Calculated properties

We ran ωB97X-D3(BJ) on the protonolysis reaction Rh(NH₂)F₅(g) + NH₃(g) → Rh(NH₂)₂F₄(g) + HF(g) (remark: spin-contaminated) and found that its Δ‡S at 298 K and 1 bar (doublet PES, referenced to separated reactants) is -166.0 J/(mol K) and its zero-point energy correction to the activation enthalpy from separated reactants (doublet pathway) is 3.1 kJ/mol.

We ran r2SCAN on niobium trialuminide [I4/mmm, tetragonal] and found that its average Bader atomic charge, Nb is -0.58 e and its average Bader atomic charge, Al is 0.19 e.

We ran RPBE on a single Pd adatom at a close-packed step of fcc Co(100) (remark: the same calculation in r2SCAN+rVV10 missed its lab check on barriers) and found that its migration barrier on the upper terrace, by hopping is 0.512 eV, its diffusion barrier for hopping along the lower step edge is 0.225 eV, its E_hop for descent over the step (from the upper edge) is 0.862 eV, its Ehrlich-Schwoebel (ES) barrier, hopping mechanism, as descent saddle minus terrace saddle is 0.294 eV, its energy barrier for an adatom at the upper step edge to descend by exchange with a step-edge atom is 0.933 eV and its Ehrlich–Schwoebel barrier for exchange (step-descent saddle energy minus terrace saddle energy) is 0.365 eV.

When the gas-phase ligand exchange AlH(CH3CH(CH3)O)(CH3) + AlH3 → AlH2(CH3CH(CH3)O) + AlH2(CH3) is calculated with ωB97X-D3(BJ), the r(Al–H) for the bond formed in the first product is 1.58 angstrom, the Al–H Mayer bond order in the first product (new bond) is 0.96, the Hirshfeld partial charge on the Al atom of the first product is 0.55 e, the interatomic distance R(Al-C) of the newly created bond in the second product is 1.95 angstrom, the Mayer bond order between the newly bonded Al and C atoms in the second product is 1.07 and the Al Hirshfeld charge (product 2) is 0.52 e.

When an O-vacancy complex with 2 N in place of 2 neighboring O, near the interface between amorphous SiO₂ and the amorphous InGaZnO₄ beneath it (0.7 Å into the a-InGaZnO₄ from interface 2) is calculated with HSE06 (remark: one site in one model; its depth differs with its charge), the net spin moment, q = +1 is 1 μB and the largest Hirshfeld atomic magnetic moment, on N, in charge state +1 is 0.79 μB.

We ran PBEsol on rescaled r2SCAN geometries on interstitial Br in VSi2 [P6222] (most stable site, Br takes a site of Si and pushes that atom out, Br next to 5 V and 9 Si, host Si displaced off the lattice sites, Br taken from Br2 gas) (remark: not checked against measurements; the lowest interstitial has a host atom off its site, which may take a high barrier to reach; in the undisturbed crystal it would dissolve less, bind to vacancies much more strongly and perhaps move faster) and found that its energy of solution ΔE_sol (ZPE not included) is 7.52 eV and its solution energy E_sol with r²SCAN ZPE is 7.55 eV.

When an O atom (bonded to 3 In and 1 Ga; 3.43 Å from the defect) at interstitial H (charge -1; as a hydroxyl; nearest metals Ga at 2.3 Å, In at 2.7 Å, In at 2.8 Å, In at 2.9 Å and In at 3.1 Å) in amorphous In-Ga oxide (In:Ga = 3:1) is calculated with r2SCAN (remark: not checked against measurements; a learned potential made the glass; metals trap two of the electrons, and in HSE06 such forms are almost never as stable as charge +1; includes a lasting rearrangement of the glass; without the cell's charged background, about 0.2 eV higher per unit of positive charge; with the core hole its sign may differ), the O 1s XPS binding energy shift (initial-state approximation) referenced to the mean of all O sites in the defect-free film is 0.33 eV and the ΔEB(O 1s, initial state) with respect to the same site in the defect-free cell is -0.03 eV.

When a near-interfacial O vacancy in the am-Al₂O₃/ZnO(112̄0) heterostructure (5.3 Å into the amorphous Al2O3 from interface 1, total charge +2, reaction: H in the O vacancy + H on a nearby anion → the vacancy + H2) is calculated with HISS (remark: one path at one site in one model; not checked against measurements), the energy of the transition state relative to the final state is 0.97 eV.

We ran harmonic transition-state theory on RPBE//rev-vdW-DF2 on the elementary step Al(CH₃)₂Cl* ⟶ Al(CH₃)Cl* + CH₃* on Al₃Ti(110) (Al termination) precovered with 3.6 CH₃CH(CH₃)O/nm² (A = 1.4 nm²) (remark: the layer rearranges into a higher form than its reference, and a lower one may exist; no saddle, and the path may rise further; may be too fast, as any rise to the separated fragments isn't counted) and found that its log10(sr) at 300 °C, with sr the reactive sticking coefficient without blocking by the layer is -21.7.

We ran r2SCAN+rVV10 on a Ti atom (in Cl3Ti; bonded to 3 Cl, and to 3 Pt of the surface) of the adsorbed product of the step TiCl4 → TiCl3* + Cl* on bare Pt(111) (coverage 0.94 per nm²) (remark: the program warned about the relaxation's electronic state; the product may have lower forms) and found that its smallest bonded Ti–Cl distance is 2.19 angstrom, its max. Ti-Cl bond distance is 2.28 angstrom, its d_min(Ti_ads–Pt_surf) is 2.37 angstrom, its longest adsorbate–surface Ti–Pt bond is 2.95 angstrom and its vertical distance above the highest heavy atom of the adsorbate-free surface is 2.2 angstrom.

We ran rev-vdW-DF2//r2SCAN+rVV10 on the reaction Ge-H* + SiH2Cl2 → Ge-SiH2Cl* + HCl (ligand exchange on a hydrogen-ended surface) on germanium (100)-(2×1) surface, dimer dangling bonds each saturated by one H (surface supercell of 1.28 nm²) (remark: not checked against measurements) and found that its activation energy from the adsorbed state is 1.52 eV, its ETS − E(separated reactants) is 1.26 eV, its backward barrier from the adsorbed products is 1.01 eV and its overall reaction barrier, maximum energy rise from any state to a subsequent state, including product desorption is 1.52 eV.

When interstitial Li in rhombohedral barium titanium oxide [R3m, rhombohedral] is calculated with r2SCAN, the Q_Bader(Li), q = +1 is 0.87 e.

When the gas-phase dissociative ionization e⁻ + Co(CO)(NO)(py) → Co(CO)(py) + NO⁺ + 2 e⁻ (py: pyridine) is calculated with r2SCAN-D4//ωB97X-D3(BJ) (remark: not checked against measurements), the thermochemical threshold at 0 K is 11.83 eV.

We ran r2SCAN on r2SCAN+rVV10 geometries on a C atom (in C6H14O2Ti; bonded to H, O and 2 C; C-O 1.42 Å, C-C 1.52 Å) of the adsorbed product of the step O-H* + O-Ti(OiPr)3* → (O)2Ti(OiPr)2* + iPrOH (earlier: Ti(OiPr)4 binds at O-H and loses OiPr as iPrOH) on monoclinic HfO₂(1̄11) hydroxylated to 2.3 bridged and 2.3 terminal OH groups/nm² (at a coverage of 0.76/nm²) (remark: the product may have lower forms) and found that its Bader effective charge of carbon in the ground state is 0.59 e, its QTAIM charge of C in the presence of the core hole, including the hole's charge is -0.52 e and its ΔN_Bader of the adsorbate (core-hole state minus ground state, overestimates charge transfer) is 0.19.

When interstitial H (charge +1; 4.0 Å into the amorphous HfO2 from the interface; nearest its centre are H at 0.0 Å, O at 1.0 Å and O at 2.0 Å) in a stack of HfO₂ on SiO₂ (both amorphous) is calculated with PBEsol on HSE06 geometries (remark: atoms' shifts narrowly missed their lab check; one small model of the interface; includes a wider rearrangement of the stack), the defect-induced initial-state O 1s binding-energy shift for one atom 3.4 Å from the defect center (higher-valued of 2 site types at that distance) is 0.66 eV, the defect-induced initial-state Hf 4f core-level shift for one atom 3.4 Å from the defect center is 0.32 eV and the defect-induced initial-state O 1s core-level shift for one atom 3.5 Å from the defect center is 0.20 eV.

We ran rev-vdW-DF2 on SiH₃CH₃* → CH₃* + SiH₃* on Si-terminated CoSi₂(111) with 16.1 preadsorbed Si atoms/nm² (A = 1.12 nm²) (remark: this method missed its lab check on clean surfaces' barriers) and found that its barrier height from the adsorbed reactant to the transition state is 1.50 eV, its reverse barrier height, Eb,rev, from products at infinite separation on the surface is 2.50 eV, its ETS relative to the gas-phase reactant is 1.25 eV and its ΔΔE_TS (covered − clean, each vs. gas phase) is -0.18 eV.

We ran LAK on r2SCAN geometries on Zn₂SnO₄ (P₄₁₂₂) with 6.25% of the Zn sites occupied by In (1.5×10²¹ cm⁻³) (charge-neutral periodic doping, site bonded to 6 oxygen atoms, cell fixed to the undoped r2SCAN lattice, dopant site symmetry 2, no spin-orbit interaction) (remark: not checked against measurements; another form is close in energy, and other methods may prefer it) and found that its ΔE on doping of the lowest split VBM level is -0.238 eV, its lowest-sublevel spectral weight of the split valence band edge Ev is 13 %, its energy shift upon doping of the second-lowest component of the split valence band maximum is -0.053 eV, its Bloch spectral weight of the second level of the split VBM in order of increasing energy is 47 %, its shift of the third-lowest valence-band-edge sublevel upon doping is 0.007 eV and its third-lowest split VB-edge level spectral weight is 32 %.

When a bilayer of GaSe-type Ga2SeTe (Te-Ga-Ga-Se from the bottom) on ZrSe2 in AbC BaaB stacking (stacking listed bottom to top, anions in uppercase, layers strained to a common in-plane lattice constant) is calculated with LDA (remark: not checked against measurements; rough, as the gap is nearly or fully closed), the energy relative to AbC AccA stacking is 33.62 meV per unit cell, the interlayer separation measured between the facing planes of atoms is 3.183 angstrom, the potential step (top vacuum minus bottom vacuum) is 44.8 mV, the rigid-layer shear mode frequency is 10.2 1/cm and the interlayer breathing mode frequency in the rigid-layer approximation is 28.2 1/cm.

We ran PBEsol on the band of the bend of CH bonded to two C and Ru (mixed with the C-C stretch of CH bonded to two C and Ru; wag of CH2 bonded to two C; the highest in wavenumber of 7 such; 2 modes per cell) at the reacting site after the step Ru(chd)(CO)3 → Ru(chd)(CO)2* + CO (chd = 1,3-cyclohexadiene) on hydroxylated α-Al2O3(0001), with 15.3 bridging OH per nm² (1.4 nm² cell) (remark: not checked against measurements; the product may have lower forms) and found that its infrared band strength per cell for out-of-plane polarisation is 3.6 km/mol.

We ran r2SCAN with HSE06 band edges on La on Al's site in InAl3P4 [P-43m] (an ordered alloy) and found that its highest stable charge state is 1 e and its lowest charge state that is stable is 0.00 e.

We ran HSE06 on r2SCAN geometries on a Ga atom (bonded to 4 O; 3.61 Å from the defect) at an O vacancy holding one H (charge +1; as H on metal; the missing O was bonded to 1 In and 2 Ga; nearest metals Ga at 2.0 Å, In at 2.1 Å, Ga at 3.0 Å, Ga at 3.1 Å and Ga at 3.6 Å) in a-In-Ga-O (cation ratio In:Ga = 1:5) (remark: such values missed their lab check; a learned potential made the glass) and found that its ⁷¹Ga C_Q is 23.3 MHz.

We ran r2SCAN ΔSCF on r2SCAN+rVV10 geometries on an O atom (bonded to Ru, and to Si of the surface; one of 2 alike) of intact adsorbed RuO4 on Si₀.₅Ge₀.₅(100) with all dimers as OH–Si–Ge–H, alternating in orientation along the row (at a coverage of 0.82/nm²) (remark: not checked against measurements; one random arrangement of the alloy; at best metastable, as a reacted form is lower; a bond of the surface opens) and found that its O 1s CLS in the initial-state approximation, relative to O bonded to Ru in isolated RuO₄ molecules is -2.54 eV.

When thermal Mo ALD on Mo(110) (MoBr₄/purge/AlH₃(N(CH₃)₃)/purge) (doses: 10 Pa for 2 s then 100 Pa for 10 s, with 5 s purges) is calculated with a mean-field microkinetic model on rev-vdW-DF2 (worse than guessing on published processes) (remark: this model missed its lab check; some by-products' volatility is assumed; saturation is unsure, as dense layers rebuild the surface; by-products leave only because the model's crowding weakens their binding; the cycles deposit an excess of the co-reactant's metal, off the film's composition, with solid C favoured; the co-reactant alone keeps depositing its own metal; not yet steady), the net GPC (Mo, 300 °C) is 24 atoms/nm².

When one H atom on free-standing monolayer 1H-WSe2 with two Se vacancies, one in each face and as close as they can be is calculated with transition-state theory on rev-vdW-DF2 on r2SCAN+rVV10 geometries (remark: not checked against measurements; only between two bound sites, not for getting free; rough, by a factor of ten or more; no tunnelling), the lg(k_cross/s⁻¹) for the barrier through the sheet (from the landing site, 25 °C) is 3.7 and the lg(k_cross/s⁻¹) for the barrier through the sheet (from the landing site, 400 °C) is 9.0.

When the N-Ge pair (Nᵢ–Ge_Ga) in wurtzite gallium(III) nitride [P6₃mc, hexagonal] (charge +1, spin 1/2, about C1 symmetry, nucleus: Ga with 4 N at 1.93 to 1.95 Å, 4.54 Å from the atom with the most spin) is calculated with PBEsol on HSE06 geometries (remark: the isotropic part lacks core polarization), the isotropic hyperfine parameter a(⁶⁹Ga) is 22.1 MHz and the dipolar hyperfine coupling T(⁶⁹Ga) (A∥ = A_iso + 2T) is 3.03 MHz.

When nitrogen on the oxygen site near the interface of a-Al₂O₃ on a-InGaZnO₄ (layer: amorphous Al₂O₃, distance from interface 2: 2.6 Å, bonded atoms: 2 Al) is calculated with TASK (remark: one site in one model; the same calculation in HSE06 missed its lab check), the thermodynamic transition level ε(0/-1) relative to the valence band maximum of amorphous InGaZnO₄ is 1.78 eV.

We ran PBEsol on the band of the rock of CH3 bonded to N (the 2nd highest in wavenumber of 3 such; one mode per cell) at the reacting site after the step SiMe3(NMe2) → SiMe3* + NMe2* on pristine Si(100) in the p(2×2) asymmetric-dimer structure (simulation cell of 1.2 nm²) (remark: not checked against measurements; the product may have lower forms) and found that its infrared band strength per cell for out-of-plane polarisation is 2.7 km/mol.

We ran RPBE//r2SCAN+rVV10 on the ligand transfer F* + AlCl2(CH3) → Cl* + AlFCl(CH3), which hands Cl to a top Zr atom (originally bonded to 5 F and 3 O) on fluorinated m-ZrO₂(1̄11) with 18.0 F/nm² (cell area 1.33 nm²) (remark: r2SCAN+rVV10 missed its lab check on barriers; a higher saddle may lie on the way; the barrier may be largely the molecule's release from another site; the starting site has a lower form; the surface is metastable, as it has a lower form) and found that its activation energy from the adsorbed state is 0.26 eV, its ETS − E_separated reactants is 0.24 eV and its backward barrier from the adsorbed product state is 0.06 eV.

When NbSi2 [P6222] (C40 structure, in shear on (11-20) along [0001], other stresses relaxed) is calculated with r2SCAN (remark: past the first instability in r2SCAN), the ρv² of the slowest elastic wave under 21% shear strain is -5.2 GPa.

When a self-supporting (101)-cut sheet of tetragonal anatase (I41/amd) TiO₂ made up of 6 layers of cations (2×1 in-plane supercell, bare slab, 2 N replacing O plus 1 O vacancy in a 39 Å² cell, dopants one cation layer below the surface) is calculated with r2SCAN on r2SCAN+rVV10 geometries (remark: not checked against measurements), the energy of solution of nitrogen from NH₃, releasing H₂O is 2.640 eV per N and the doping-induced change in the vacuum level difference (dopant-side surface minus opposite surface) is -0.07 eV.

When the etch step CF4(g) → CF3 (on 1 P) + F (on 1 In) (CF4 breaking its C-F bond) on clean InP(110) slab (cell area 1.47 nm²) is calculated with rev-vdW-DF2//r2SCAN+rVV10 (remark: not checked against measurements), the activation energy from the adsorbed state is 2.16 eV, the ETS − E_separated reactants is 1.99 eV, the activation barrier in the reverse direction is 2.49 eV and the overall activation energy, taken as the largest climb from any state to a later one is 2.16 eV.

We ran r2SCAN+rVV10 with PBEsol's Born charges and ε∞ on Ruddlesden-Popper Ba5Zr4O13 (stress-free, space group Ccce, the ideal Ruddlesden-Popper cell's axes a ≤ b, single domain at 0 K and fixed strain) (remark: its symmetry isn't settled) and found that its static relative permittivity εr (lowest principal value) is 30.4, its intermediate principal static dielectric constant is 45.9 and its static dielectric constant κ along the highest-permittivity principal axis is 46.0.